LaNb3O9 (P21/m) (no spin) was studied in DFT-r2SCAN, where its E_f equals -3.1 eV atom⁻¹. MgMoO4 (P-1) was studied in DFT-r2SCAN, where its E_f equals -2.5 eV atom⁻¹. Experiment gives MgMoO4 (C2/m) a formation enthalpy of -1401.2 kJ/mol (298 K).